compound, system, theory, remark, energy of segregation from the same kind of site in bulk NiAl to the most stable site (negative if bound) [eV]
zinc on the Ni sublattice at the Σ3 (112)[1-10] symmetric tilt grain boundary in NiAl with the CsCl structure, 1.24 solute atoms per nm², DFT (PBEsol), not checked against measurements, -0.33